First-principles data

Within r²SCAN+rVV10, a freestanding Hf0.5Zr0.5O2 membrane with (011) faces and 8 cation layers, derived from the monoclinic P21/c polymorph (Hf and Zr in alternate planes, with 1 HCl taken up on each face per 38 Å² cell) (remark: not checked against measurements; sensitive to the arrangement of H) is found to have a d_7,8 (cation layers numbered from the higher-E_vac surface) of 1.414 Å.